* PbGeSO6 [P312]: GGA-PBEsol static relative permittivity 20.8
* KIBr2 [P63/mmc]: GGA-PBEsol static relative permittivity 5.9
* Fr₂AsOF₅ [I4mm]: LDA static relative permittivity 5.4
* MgB₂SiN₄ [I-42m]: GGA-PBEsol static relative permittivity 10.9
* CdAuF₅ [P-1]: r²SCAN static relative permittivity 6.2
* indium β-alumina (InAl₁₁O₁₇): r²SCAN static relative permittivity 14.5
* alpha-Na₂UO₄, +1.5% shear strain between [100] and [010]: GGA-PBEsol static relative permittivity 10.8
* RbK4CuSb2 [R-3m]: GGA-PBEsol (remark: doubtful) static relative permittivity 14.9